With r²SCAN, we obtain for Ti2Mo4ZnSnC4 in P-6m2 a magnetic moment of 0.0 μB per atom.

With r²SCAN, we obtain for Hf7WC8 in Fm-3m a magnetic moment of 0.0 μB per atom.